A Va_C⁰ center (site 2 of 2) in Si₅C₃ (I-42m) (40-atom cell, C-rich growth conditions) was studied in PET-OMat-S (machine-learned potential), where its formation energy equals 0.0 eV.
A neutral Sb vacancy (next to 4 Ag and 2 Sn) in AgSn4Sb5 (I4/mmm) (50-atom cell, from the pure elements) was studied in HSE06 (remark: doubtful: it includes the strain energy of another functional's geometry), where its formation energy equals -0.1 eV.
A neutral Ir vacancy (5-fold site) in LaIr2GeP (P4/nmm) (30-atom cell, from the pure elements) was studied in r2SCAN, where its formation energy equals 1.4 eV.
Within vdW-DF2, a Va_Ge⁰ center in Hf₃Ge (P1) (32-atom cell, Ge-rich growth conditions) (remark: doubtful: it includes the strain energy of another functional's geometry) is found to have a formation energy of 2.6 eV.
Within r2SCAN+D3(BJ)-ATM, a Va_Ga⁰ center in Ga₂Te₅ (C2/m) (35-atom cell, Te-rich growth conditions) is found to have a formation energy of 1.5 eV.
A Seᵢ⁰ center in ordered In₀.₈₇₅Ga₀.₁₂₅Se₀.₅S₀.₅ (P1) (32-atom supercell, elemental reference states) was studied in rVV10, where its formation energy equals 1.2 eV.
A neutral Cu-on-Al antisite in Ni3CuAl4 (Im-3m) (32-atom cell, from the pure elements) was studied in PBEsol, where its formation energy equals 0.9 eV.
A Va_N⁰ center (next to 4 Hf and 2 Nb) in Hf₄NbC₂N₃ (C2/m) (30-atom supercell, elemental reference states) was studied in PET-MAD-S 1.6 (machine-learned potential), where its formation energy equals 3.0 eV.
Within r2SCAN+rVV10, a Va_Al⁰ center in La₃FeAl₃Si₂ (P31m) (27-atom supercell, elemental reference states) (remark: doubtful: the cells may be in different spin or electronic states, so their differences needn't come from the stated change) is found to have a formation energy of 0.8 eV.
Within SCAN, a neutral Au-on-Ag antisite in Au3Ag (Pmm2) (32-atom cell, Ag-rich) (remark: doubtful: it includes the strain energy of another functional's geometry) is found to have a formation energy of 0.2 eV.
A neutral Te interstitial in WMo2VTe8 (P3m1) (36-atom cell, from the pure elements) was studied in GAM (remark: doubtful: it includes the strain energy of another functional's geometry), where its formation energy equals 2.5 eV.
A Va_Ca⁰ center in Ca₂Au₄Ga₃Sn (P-4m2) (30-atom supercell, elemental reference states) was studied in HSE06 (remark: doubtful: it includes the strain energy of another functional's geometry), where its formation energy equals 3.1 eV.
Within SevenNet-l3i5+D3(BJ) (machine-learned potential), a neutral K-on-Ca antisite in K2CaSnO4 (P2/m) (32-atom cell, from the pure elements) is found to have a formation energy of 4.9 eV.
Within HSE06, a Va_N⁰ center in BaPtN (P4₂/mmc) (24-atom supercell, elemental reference states) (remark: doubtful: it includes the strain energy of another functional's geometry) is found to have a formation energy of 1.8 eV.
A Va_Ni⁰ center (site 1 of 2) in RuPtNi₂Al₄ (P4/mmm) (32-atom supercell, elemental reference states) was studied in PET-OMat-S (machine-learned potential), where its formation energy equals 0.8 eV.
A Va_In⁰ center (site 1 of 2) in Pd₁₂AuIn₃ (P4/mmm) (32-atom supercell, elemental reference states) was studied in PET-OMat-S (machine-learned potential), where its formation energy equals 3.2 eV.
Within r2SCAN, a Va_Ir⁰ center in La₄IrSe₂S (P2/m) (32-atom supercell, elemental reference states) is found to have a formation energy of 2.0 eV.
A Va_Ga⁰ center (next to 1 In and 3 Te) in a sheet of In₃Ga₃STe₅ (60-atom supercell, elemental reference states) was studied in HSE06, where its formation energy equals 2.6 eV.
Within BEEF-vdW, an Al_Ti⁰ center (site 1 of 2) in Al₄Ti₃C₆ (R-3m) (52-atom supercell, elemental reference states) (remark: doubtful: it includes the strain energy of another functional's geometry) is found to have a formation energy of 3.1 eV.
A Va_Al⁰ center (next to 6 Al, 2 Cu and 2 Ir) in TiIrCuAl₆ (P4mm) (36-atom supercell, elemental reference states) was studied in PBEsol, where its formation energy equals 1.4 eV.
Within PBEsol, a Pdᵢ⁰ center in Zr₃Pd₃Zn₂Al (Amm2) (27-atom supercell, elemental reference states) (remark: doubtful: it relaxed to a cell whose proportions differ from the given one's by over 8%) is found to have a formation energy of 1.2 eV.
An Ag_Cu⁰ center (next to 2 Ag, 4 Cu, 2 Ni and 4 Sn) in NiAg₅Cu₆Sn₄ (Pm) (32-atom supercell, elemental reference states) was studied in PBEsol, where its formation energy equals 0.2 eV.
A Va_Al⁰ center (12-fold site) in CaMn₄Al₈ (Immm) (26-atom supercell, elemental reference states) was studied in PBEsol (remark: doubtful: it relaxed to a cell whose proportions differ from the given one's by over 8%), where its formation energy equals 2.6 eV.
Within MACE-MPA-0 (machine-learned potential), a Pdᵢ⁰ center in Ca₂Pd₉Sb₄ (P-3m1) (45-atom supercell, elemental reference states) is found to have a formation energy of -0.4 eV.
A neutral Ga vacancy (5-fold site) in SrAg3Ga9 (P-1) (26-atom cell, from the pure elements) was studied in r2SCAN-L (remark: doubtful: it includes the strain energy of another functional's geometry), where its formation energy equals 0.0 eV.
A Va_Te⁰ center in Y₃AsTe₂ (P-3m1) (54-atom supercell, elemental reference states) was studied in HSE06 (remark: doubtful: it includes the strain energy of another functional's geometry), where its formation energy equals 3.6 eV.
Within PBEsol, a Teᵢ⁰ center in ordered GeSe₀.₂₅Te₀.₇₅ (Cm) (24-atom supercell, elemental reference states) is found to have a formation energy of 2.6 eV.
Within r2SCAN-L, a neutral Ta vacancy (site 2 of 2) in Hf2Ta2Se7Te (Pm) (24-atom cell, from the pure elements) (remark: doubtful: it includes the strain energy of another functional's geometry) is found to have a formation energy of 2.6 eV.
Within LDA, a Mg_La⁰ center in CaMg₂LaAg₄ (R-3m) (32-atom supercell, elemental reference states) (remark: doubtful: it includes the strain energy of another functional's geometry) is found to have a formation energy of 0.9 eV.
Within PBEsol, a Va_F⁰ center (site 1 of 3) in CuSiF₆ (P-1) (32-atom supercell, elemental reference states) (remark: doubtful) is found to have a formation energy of 2.6 eV.
Within PBEsol, a P_Au⁰ center in Ba₃Au₂Zn₂P₄ (P-3m1) (33-atom supercell, elemental reference states) is found to have a formation energy of 1.0 eV.
A neutral N vacancy (site 2 of 3) in Ti3Hf2C2N3 (Imm2) (50-atom cell, from the pure elements) was studied in PBEsol, where its formation energy equals 2.7 eV.